compound  space group  system  theory  result
Sr2Al3Ge  R-3m  -  MACE-MPA-0 (machine-learned potential)  lowest optical-branch frequency at the BZ center (negative for an imaginary mode) 103.2 cm⁻¹
PbZnS2 (lead zinc sulfide)  R-3m  -  DFT-PBEsol  lowest optical-branch frequency at the BZ center (negative for an imaginary mode) 21.81 cm⁻¹
C2GeSi9  P3m1  -  DFT-HSE06  lowest optical-branch frequency at the BZ center (negative for an imaginary mode) 70.56 cm⁻¹
Ti6Al2C (titanium aluminum carbide)  P-62m  -  MACE-MPA-0 (machine-learned potential)  lowest optical-branch frequency at the BZ center (negative for an imaginary mode) 20.49 cm⁻¹
YAgSn2S4 (yttrium silver tin sulfide)  P2/m  -  DFT (LDA)  lowest optical-branch frequency at the BZ center (negative for an imaginary mode) -28.42 cm⁻¹
Ca4As2BrI  R-3m  +4.5% shear strain between [11-20] and [1-100]  DFT-PBEsol  lowest optical-branch frequency at the BZ center (negative for an imaginary mode) 41.11 cm⁻¹; average high-frequency dielectric constant 6.431; static refractive index n(0) averaged over directions 2.536
V2PdGa  P4/mmm  -  DFT-PBEsol  lowest optical-branch frequency at the BZ center (negative for an imaginary mode) 158.5 cm⁻¹
Hg3Zn2Te5  R3m  -  PET-MAD-S 1.6 (machine-learned potential)  lowest optical-branch frequency at the BZ center (negative for an imaginary mode) 17.31 cm⁻¹; isotropic average of the lattice thermal conductivity tensor at 300 K 1.153 W m-1 K-1; κ_ph(300 K) perpendicular to the c axis 1.359 W m-1 K-1; κ_L along the c axis at 300 K 0.742 W m-1 K-1; direction-averaged lattice contribution to the thermal conductivity at 300 K with every element isotopically pure 1.167 W m-1 K-1
Na2Ag2SeTe  P-6m2  -  DFT-PBEsol  lowest optical-branch frequency at the BZ center (negative for an imaginary mode) -40.73 cm⁻¹
CSe2  Cmce  at 4.5 GPa  rVV10  lowest optical-branch frequency at the BZ center (negative for an imaginary mode) 56.36 cm⁻¹
AgCd2InS4 (silver cadmium indium sulfide)  I-42m  at 1.5 GPa  DFT (LDA)  lowest optical-branch frequency at the BZ center (negative for an imaginary mode) 37.35 cm⁻¹
La2B2O4SeS  Cm  -  DFT-r2SCAN  lowest optical-branch frequency at the BZ center (negative for an imaginary mode) 54.25 cm⁻¹; average high-frequency dielectric constant 3.646; static refractive index n(0) averaged over directions 1.909
Rb2TeBr4  I4/mmm  on the lattice of Rb2SeBr4  DFT-HSE06  lowest optical-branch frequency at the BZ center (negative for an imaginary mode) 27.27 cm⁻¹
K2Na2OSe  P4mm  -0.8% biaxial strain in the (100) plane  DFT-PBEsol  lowest optical-branch frequency at the BZ center (negative for an imaginary mode) -42.47 cm⁻¹; average high-frequency dielectric constant 3.790; static refractive index n(0) averaged over directions 1.947
MgTiRhIn  F-43m  on the lattice of MgTiRhAl  DFT-PBEsol  lowest optical-branch frequency at the BZ center (negative for an imaginary mode) 194.9 cm⁻¹
Ge7S5Se2  R-3m  -  PET-OMAD-S (machine-learned potential)  lowest optical-branch frequency at the BZ center (negative for an imaginary mode) -88.99 cm⁻¹